When ZnTlKF4 (I4mm, tetragonal) is calculated with r²SCAN, the electron density of states mass is 3.2 m_e, the effective density of conduction states at 300 K is 1.5e+20 per cm³, the distance to the next conduction band is 1.57 eV, the hole mass is 1.6 m_e, the hole density of states mass is 5.8 m_e and the effective density of valence states at 300 K is 3.5e+20 per cm³. We ran r²SCAN+rVV10 on C10H18N4O3 (Cmcm, orthorhombic) and found that its electron density of states mass is 8.3 m_e, its effective density of conduction states at 300 K is 6e+20 per cm³, its distance to the next conduction band is 0.00 eV, its hole mass is 2.3 m_e, its hole density of states mass is 9.3 m_e and its effective density of valence states at 300 K is 7.1e+20 per cm³. When K3Lu(BO3)2 (Pnnm) is calculated with r²SCAN, the electron density of states mass is 0.57 m_e, the effective density of conduction states at 300 K is 1.1e+19 per cm³, the distance to the next conduction band is 0.88 eV, the hole mass is 2.4 m_e, the hole density of states mass is 3.1 m_e and the effective density of valence states at 300 K is 1.4e+20 per cm³. We ran r²SCAN+rVV10 on CuNa3Rb2As2 (P6_3/mmc, hexagonal) and found that its electron density of states mass is 0.25 m_e, its effective density of conduction states at 300 K is 3.1e+18 per cm³, its distance to the next conduction band is 0.58 eV, its hole mass is 2.2 m_e, its hole density of states mass is 4.1 m_e and its effective density of valence states at 300 K is 2.1e+20 per cm³.